formula	symmetry	system	method	remark	highest zone-center phonon frequency [cm-1]
rhombohedral ordered Mg0.4Cd0.6S	R3m, #160	+1.5% isotropic strain within the (0001) plane	DFT (r2SCAN)	without LO-TO splitting	386
trigonal In2GaPSb2	P3m1, #156	-	PET-OMat-S (machine-learned potential)	without LO-TO splitting	287